rhombohedral ordered Mg0.5Cd0.5S in R3m, no. 160, +0.5% uniaxial strain along [0001]
functional: WC
ΔE vs. the undeformed cell: 0.122 meV/atom
stress along the uniaxial loading direction (positive for tension): 0.324 GPa

rhombohedral palladium trifluoride (PdF3) in R-3c, no. 167, +1.8% shear strain between [1-100] and [11-20]
functional: MACE-MPA-0 (machine-learned potential)
ΔE vs. the undeformed cell: 0.303 meV/atom
shear stress component: 0.371 GPa

monoclinic Mg2Cd2STe3 in Cm, no. 8, -1.2% biaxial strain in the (001) plane
functional: PET-MAD-S 1.6 (machine-learned potential)
ΔE vs. the undeformed cell: 1.479 meV/atom
average of the two in-plane principal stresses (tension taken as positive): -0.631 GPa

B-type scandia in C2/m, no. 12, +0.75% uniaxial strain along [001]
functional: GGA-PBEsol
ΔE vs. the undeformed cell: 0.589 meV/atom
stress along the uniaxial loading direction (positive for tension): 2.286 GPa

trigonal Sn3Ge4C in P3m1, no. 156, +2% uniaxial strain along [0001]
functional: r²SCAN
ΔE vs. the undeformed cell: 4.414 meV/atom
stress along the uniaxial loading direction (positive for tension): 2.915 GPa

SnGe5C2 in R3m, +0.75% biaxial strain in the (0001) plane
functional: PET-OMAD-S (machine-learned potential)
ΔE vs. the undeformed cell: 1.101 meV/atom
average of the two in-plane principal stresses (tension taken as positive): 1.210 GPa

zinc-blende SiGe in F-43m, +2.4% biaxial strain in the (111) plane
functional: PET-OMAD-S (machine-learned potential)
ΔE vs. the undeformed cell: 12.90 meV/atom
average of the two in-plane principal stresses (tension taken as positive): 3.888 GPa

orthorhombic GeSi2 in Imma, no. 74, -0.5% uniaxial strain along [010]
functional: revTPSS
ΔE vs. the undeformed cell: 0.253 meV/atom
stress along the uniaxial loading direction (positive for tension): -0.749 GPa

PtNi4 in I4/m, -4.5% uniaxial strain along [110]
functional: MEAM (force field)
ΔE vs. the undeformed cell: 14.88 meV/atom
stress along the uniaxial loading direction (positive for tension): -8.055 GPa

orthorhombic ordered Mg0.5Zn0.5O in Pmmn, no. 59, -0.75% biaxial strain in the (100) plane
functional: DFT-LDA
ΔE vs. the undeformed cell: 1.298 meV/atom
average of the two in-plane principal stresses (tension taken as positive): -2.986 GPa

Sr3PdAs4 in Immm, +2.4% biaxial strain in the (001) plane, other dimensions held
functional: MACE-MPA-0 (machine-learned potential)
ΔE vs. the undeformed cell: 9.197 meV/atom
average of the two in-plane principal stresses (tension taken as positive): 2.129 GPa

Mg3ZnO4 in Pm-3m, -3% uniaxial strain along [111]
functional: WC
ΔE vs. the undeformed cell: 8.260 meV/atom
stress along the uniaxial loading direction (positive for tension): -9.185 GPa

wurtzite silicon carbide, +1.2% shear strain between [11-20] and [1-100]
functional: GGA-PBEsol
ΔE vs. the undeformed cell: 0.915 meV/atom
shear stress component: 2.359 GPa

cubic cadmium oxide (CdO) in Fm-3m, no. 225, +1.2% biaxial strain in the (001) plane
functional: PET-OMat-S (machine-learned potential)
ΔE vs. the undeformed cell: 1.820 meV/atom
average of the two in-plane principal stresses (tension taken as positive): 1.765 GPa

tetragonal Sn2PbSi5 in P-42m, no. 111, -0.75% uniaxial strain along [001]
functional: GFN1-xTB (tight binding)
ΔE vs. the undeformed cell: 0.229 meV/atom
stress along the uniaxial loading direction (positive for tension): -0.349 GPa

CuZn2GaTe4 in I-42m, +1.6% biaxial strain in the (100) plane, other dimensions held
functional: r²SCAN
ΔE vs. the undeformed cell: 5.002 meV/atom
average of the two in-plane principal stresses (tension taken as positive): 1.721 GPa

MgCd3S4 in R3m, -1.5% biaxial strain in the (10-10) plane
functional: PET-OMAD-S (machine-learned potential)
ΔE vs. the undeformed cell: 2.492 meV/atom
average of the two in-plane principal stresses (tension taken as positive): -1.119 GPa

cubic ordered Zr0.75Ti0.25O2 in P-43m, no. 215, +1.6% biaxial strain in the (001) plane, other dimensions held
functional: r²SCAN
ΔE vs. the undeformed cell: 8.991 meV/atom
average of the two in-plane principal stresses (tension taken as positive): 7.919 GPa

Pb2ZrTiO6 in Cm, -4.5% biaxial strain in the (010) plane, other dimensions held
functional: MACE-MPA-0 (machine-learned potential)
ΔE vs. the undeformed cell: 51.16 meV/atom
average of the two in-plane principal stresses (tension taken as positive): -14.26 GPa

Ga3Al3TeSe2S3 in P31m, -2% biaxial strain in the (0001) plane
functional: rVV10
ΔE vs. the undeformed cell: 6.934 meV/atom
average of the two in-plane principal stresses (tension taken as positive): -2.288 GPa

triclinic CuAlCOCl4 in P-1, no. 2, +1% uniaxial strain along [100]
functional: rVV10
ΔE vs. the undeformed cell: 0.126 meV/atom
stress along the uniaxial loading direction (positive for tension): 0.159 GPa

bismuthinite (bismuth(III) sulfide) in Pnma, no. 62, -2.4% uniaxial strain along [001], other dimensions held
functional: PET-OMat-S+D3(BJ) (machine-learned potential)
ΔE vs. the undeformed cell: 3.326 meV/atom
stress along the uniaxial loading direction (positive for tension): -1.893 GPa

α-strontium metasilicate in C2/c, no. 15, +1.6% biaxial strain in the (100) plane
functional: PET-OMAD-S (machine-learned potential)
ΔE vs. the undeformed cell: 3.467 meV/atom
average of the two in-plane principal stresses (tension taken as positive): 2.280 GPa

hexagonal dihafnium sulfide (Hf2S) in P6_3/mmc, no. 194, +2.4% uniaxial strain along [11-20]
functional: SevenNet-l3i5 (machine-learned potential)
ΔE vs. the undeformed cell: 4.202 meV/atom
stress along the uniaxial loading direction (positive for tension): 2.891 GPa

hexagonal ScPt2Zn3 in P6/mmm, no. 191, -0.5% biaxial strain in the (0001) plane
functional: PET-MAD-S 1.6 (machine-learned potential)
ΔE vs. the undeformed cell: 0.497 meV/atom
average of the two in-plane principal stresses (tension taken as positive): -0.990 GPa

trigonal SrCaNI in P-3m1, no. 164, -0.5% biaxial strain in the (0001) plane
functional: r²SCAN
ΔE vs. the undeformed cell: 0.483 meV/atom
average of the two in-plane principal stresses (tension taken as positive): -0.628 GPa

rhombohedral ordered Ge0.4Sn0.6 in R3m, no. 160, +4.5% biaxial strain in the (0001) plane, other dimensions held
functional: r²SCAN
ΔE vs. the undeformed cell: 43.05 meV/atom
average of the two in-plane principal stresses (tension taken as positive): 4.574 GPa

skippenite (Bi2Se2Te) in R-3m, no. 166, -0.75% biaxial strain in the (0001) plane
functional: DFT-LDA
ΔE vs. the undeformed cell: 0.867 meV/atom
average of the two in-plane principal stresses (tension taken as positive): -0.610 GPa

monoclinic Pt2AgAu in P2/m, no. 10, +2% biaxial strain in the (001) plane
functional: HSE
remark: doubtful
ΔE vs. the undeformed cell: 11.98 meV/atom

orthorhombic AlBP2 in Pmn2_1, no. 31, +0.8% uniaxial strain along [001]
functional: r²SCAN
ΔE vs. the undeformed cell: 0.673 meV/atom
stress along the uniaxial loading direction (positive for tension): 1.784 GPa

hexagonal close-packed titanium, +5.4% shear strain between [0001] and [11-20]
functional: PET-OMAD-S (machine-learned potential)
ΔE vs. the undeformed cell: 5.056 meV/atom
shear stress component: 1.742 GPa

trigonal BaTiP2S8 in P-3, no. 147, +3% biaxial strain in the (0001) plane
functional: vdW-DF-C09
ΔE vs. the undeformed cell: 11.82 meV/atom
average of the two in-plane principal stresses (tension taken as positive): 2.836 GPa